Calculated properties

With r2SCAN+rVV10, we obtain for Cs2RbNpCl6 [P21/c] a magnetic moment of 0.40 μB/atom.
Calculations on Tl3La2PuS6 [C2/m] with r2SCAN+rVV10 yield a magnetic moment of 0.00 μB/atom.
Calculations on Rb₃VCl₆ (rubidium vanadium chloride) [#15] with r2SCAN+U+rVV10 yield a magnetic moment of 0.20 μB/atom.
Calculations on Mn₂WGa intermetallic [#225] with r2SCAN yield a magnetic moment of 1.32 μB/atom.
With r2SCAN+U, we obtain for LuFeTeO₆ [#163] a magnetic moment of 0.00 μB/atom.
Calculations on Sr7CaMn4Fe4O24 [R3m] with r2SCAN+U yield a magnetic moment of 0.56 μB/atom.
Calculations on Y₅Ga₂Al intermetallic [#140] with r2SCAN yield a magnetic moment of 0.11 μB/atom.
With r2SCAN+U, we obtain for PbV(PO₄)₂ [#12] a magnetic moment of 0.00 μB/atom.
With r2SCAN, we obtain for RaCoAm₂S₅ (radium cobalt americium sulfide) [#140] a magnetic moment of 1.00 μB/atom.
With r2SCAN, we obtain for Fr₄AmO₅ (francium americium oxide) [#5] a magnetic moment of 0.00 μB/atom.
With r2SCAN, we obtain for Fe₂Rh₃Pt₃ intermetallic [#47] a magnetic moment of 1.09 μB/atom.
Calculations on La₂YCo₂B₂N₃ [#139] with r2SCAN yield a magnetic moment of 0.00 μB/atom.
With r2SCAN+U, we obtain for MgCrSi₂O₆ [#61] a magnetic moment of 0.00 μB/atom.
Calculations on Co₃Ge (cobalt germanide) [#63] with r2SCAN yield a magnetic moment of 1.05 μB/atom.
Calculations on Ba₈SnGe₂ (barium tin germanide) [#12] with r2SCAN yield a magnetic moment of 0.00 μB/atom.
Calculations on NaSeBr4 [P-1] with r2SCAN+rVV10 yield a magnetic moment of 0.00 μB/atom.
Calculations on MgZrTi₂N (magnesium zirconium titanium nitride) [#123] with r2SCAN yield a magnetic moment of 0.00 μB/atom.
Calculations on Na₃Sc₂TiTe₆ (sodium scandium titanium telluride) [#12] with r2SCAN+rVV10 yield a magnetic moment of 0.00 μB/atom.
With r2SCAN, we obtain for Gd4Zn3Si5 [Pmm2] a magnetic moment of 0.00 μB/atom.
Calculations on RbCr₅S₈ (rubidium chromium sulfide) [#12] with r2SCAN yield a magnetic moment of 0.00 μB/atom.
Calculations on V₃Cr₄Mn intermetallic [#123] with r2SCAN yield a magnetic moment of 0.16 μB/atom.
With r2SCAN+U+rVV10, we obtain for Fr₂LiCrCl₆ (francium lithium chromium chloride) [#164] a magnetic moment of 0.00 μB/atom.
Calculations on BaGa2UI8 [P2/m] with r2SCAN+U yield a magnetic moment of 0.00 μB/atom.
Calculations on Cr₅S₄ (chromium sulfide) [#87] with r2SCAN yield a magnetic moment of 0.00 μB/atom.